First-principles data

| Compound | Symmetry | Method | Remark | Result |
|---|---|---|---|---|
| iron monosilicide (110) grown on rubidium trisulfide (100) | - | r2SCAN+rVV10 | - | ideal work of separation (W$_{sep}$) 1.37 J/m2; smallest cross-interface atomic separation 2.18 Å; dipole potential step across the interface 0.942 eV |
| FeCo (110) grown on SiGe (110) | - | r2SCAN+rVV10 | - | smallest cross-interface atomic separation 2.25 Å; dipole potential step across the interface 0.381 eV |
| (La,Ge)O$_{x}$-inserted amorphous SiO$_{2}$/HfO$_{2}$ (inserted cations: 75% La, 25% Ge) | - | r2SCAN | a learned potential made the glass | threshold voltage shift ΔV$_{th}$ -0.543 V; thickness increase 2.84 Å; excess energy per cation over the crystalline oxide -0.444 eV |
| Cmcm CrB(111) on Pbam Ca2SnO4(101) | - | r2SCAN+rVV10 with HSE06 band edges | this method failed a lab check: a barrier's change between two metals on one substrate | n-type SBH 0.608 eV; p-type SBH 3.87 eV |
| Sn on amorphous Al2O3 | - | r2SCAN with HSE06 band edges | a learned potential made the glass; doubtful | p-type SBH 4.13 eV |
| rhodium (001)/calcium tungstate (001) (scheelite structure) | - | r2SCAN+rVV10 | this method failed a lab check: a work of adhesion's change between two substrates | separation work 1.01 J/m2; interfacial work of adhesion (bounded above by 2γ of the metal) 1.01 J/m2; wetting angle 132 deg |
| HfZr5C5 | Cm | r2SCAN | - | crystal density 7.37 g/cc; E$_{hull}$ (compound itself excluded from the hull) 1 meV per atom; E$_{coh}$ 7.61 eV per atom; total DOS at the Fermi energy 0.23 per eV per atom |
| Y$_{2}$BiO$_{2}$ (001) grown on CZTSe (100) | - | r2SCAN+rVV10 | this method failed a lab check: work of separation | ideal work of separation (W$_{sep}$) 2.32 J/m2 |
| WSi2 on Cd2SeTe(001) | - | r2SCAN with HSE06 band edges | this method failed a lab check: a barrier's change between two contacts on one III–V crystal; this method failed a lab check: a barrier's change between two nitrides or other such compounds on Si or Ge | n-type SBH 0.0847 eV; p-type SBH 1.01 eV |
| SrPd$_{5}$ (11$\bar{2}$1) contact on magnesium orthosilicate (010) | - | r2SCAN+rVV10 with HSE06 band edges | this method failed a lab check: a barrier's change between two metals on one substrate | n-type SBH 3.36 eV; p-type SBH 3.42 eV |
| AuZr on amorphous HfO2 | - | r2SCAN | a learned potential made the glass | Φ$_{m}$ of the separated electrode 3.47 eV; W$_{sep}$ (unrelaxed) 3.12 J/m2 |
| samarium oxysulfide (0001) grown on tungsten diselenide (0001), coincidence cell 2 | - | r2SCAN+rVV10 | - | ideal work of separation (W$_{sep}$) 0.354 J/m2; smallest cross-interface atomic separation 3.15 Å; dipole potential step across the interface -0.0189 eV |